GGA-PBEsol gives Ta segregant at the Ti-terminated Rh(111)/TiN(111) coincidence interface (1.00 nm² of interface per solute atom, surface cell ratio 16:13, relative rotation 13.9°, residual TiN strain -0.4% / -0.4%) (remark: not checked against measurements; an idealized interface, with no sites tried inside the TiN) a segregation energy from a substitutional site in bulk Rh (negative if bound) (most stable site) of 0.12 eV.
r²SCAN predicts that Zr solute at the Σ9(221)[1-10] STGB in fcc Rh (solute swapped for a Rh atom 2.4 Å from the plane of the boundary, one per 0.87 nm² of boundary area) (remark: this method missed its lab check) has a segregation energy from a substitutional site in bulk Rh (negative if bound) of -0.06 eV.
r²SCAN gives Ni at the coincidence boundary between Rh (111) and hexagonal wurtzite AlN (000-1) terminated by N (0.75 nm² of interface per solute atom, surface cell ratio 4:3, relative rotation 30°, residual AlN strain -0.1% / -0.1%) (remark: not checked against measurements; an idealized interface, with no sites tried inside the AlN) a segregation energy from a substitutional site in bulk Rh (negative if bound) (most stable site) of -0.37 eV.